DFT results

Within HSE06, BaTiO3 (space group C2/m) is found to have an energy of formation of -3.16 eV per atom. In the lab, BaTiO3 (α) shows a formation enthalpy of -1651.8 kJ/mol, or -3.424 eV/atom (298 K). tetragonal Sc₄Bi₄TeSe₃ (space group I4mm, #107) was studied in HSE12s (remark: doubtful: it includes the strain energy of another functional's geometry), where its energy of mixing from ScBiTe and ScBiSe in the P4/nmm structure equals 14.74 meV/atom. A neutral Ag-on-Pd antisite (site 2 of 4) in Pd9AgZn2 (space group P4/mmm) (48-atom cell, from the pure elements) was studied in PBEsol, where its defect formation energy equals 0.24 eV. Within PBEsol, tetragonal HfZr₄Ag (space group P4/mmm, #123) is found to have a bulk modulus of 105 GPa. Within r²SCAN, v(In)⁰ (site 8 of 8) in a sheet of In₄Se₃S (32-atom cell) (remark: doubtful) is found to have a work function of 5.93 eV. La(Ra) in rock-salt RaO (1 in 16) was studied in PBEsol (remark: doubtful: the moment doesn't fit the electron count, so bands are partly filled on this k-mesh), where its net spin moment of the cell equals 0.776 μB and its largest spin moment on one atom equals 0.023 μB. Within PBEsol, Sn(Bi) in rhombohedral CaScBi₂ (space group R3̄m, #166) (1 in 14) is found to have a substitution energy of 0.32 eV. Si(Cu)⁰ in tetragonal ScRhCuSi₂ (space group I4̄m2, #119) (25-atom cell) was studied in HSE03, where its density of states within about 0.4 eV of the Fermi level equals 0.408 states/eV per atom. A (100) slab of tetragonal YMnFeSi₂ (space group I4̄m2, #119) (3.8 Å film) was studied in r²SCAN, where its density of states within about 0.2 eV of the Fermi level equals 0.634 states/eV per atom, its spin polarisation near the Fermi level equals -26.47 % and its largest spin moment on one atom equals 3.545 μB. Within PBEsol, Hf3ZrIn3 (space group P63/m) is found to have a bulk modulus of 105 GPa. A (001) slab of orthorhombic Co₄Ni (space group Immm, #71) (12.2 Å film) was studied in PBEsol, where its net moment equals 1.45 μB per atom. Within PET-OMat-S (machine-learned potential), rhombohedral Sc₄IrCu₂In (space group R3̄m, #166) is found to have a bulk modulus of 94 GPa. Within AM05, Bi(Au)⁰ in cubic SrAuBi (space group F4̄3m, #216) (24-atom cell, from the pure elements) (remark: doubtful: it includes the strain energy of another functional's geometry) is found to have a defect formation energy of 1.71 eV. Within HSE06, the (11-20) surface of Sc4Au3In (space group R-3m) (9.6 Å film) is found to have a calculated band gap of 0.00 eV. Within HSE06, Fe(Cu)⁰ in cubic FePt₆Cu (space group Fm3̄m, #225) (32-atom cell) (remark: not the ground state) is found to have a density of states within about 0.4 eV of the Fermi level of 0.445 states/eV per atom, a spin polarisation near the Fermi level of 9.61 % and a largest spin moment on one atom of 3.824 μB. Within PBEsol, a (100) slab of tetragonal CaNi₂Ga₂ (space group P4/nmm, #129) (6.2 Å film) is found to have a surface energy of 1.26 J/m².